Calculated properties

Within r²SCAN, Ce at the Si position (Ce_Si) in tetragonal ZrSiO4 in I41/amd is found to have a nearest-neighbour distance d_NN of Ce (neighbour: O), charge +2 of 2.00 angstrom, an off-centre displacement of the Ce atom at charge +2 of 0.64 angstrom, a nearest-neighbour distance d_NN of Ce (neighbour: O), charge +1 of 1.92 angstrom, an off-centre displacement of the Ce atom at charge +1 of 0.67 angstrom, a nearest-neighbour distance d_NN of Ce (neighbour: O), charge 0 of 1.98 angstrom and an off-centre displacement of the Ce atom at charge 0 of 0.73 angstrom.
Within DD-RSH-CAM, Ce on Ti's site in anatase TiO2 in I41/amd (remark: this charge state isn't settled) is found to have a nearest-neighbour distance d_NN of Ce (neighbour: O), charge +4 of 2.06 angstrom and an off-centre displacement of the Ce atom at charge +4 of 0.19 angstrom.